Crystal & Symmetry & Method & Result \\
\hline
Ba-Y-Pb compound BaYPb & P4/nmm & DFT-PBE & net magnetization 0.00 μB per atom \\
Ta2NbBi & I4/mmm & r2SCAN+rVV10 & formation energy per atom 0.01 eV per atom \\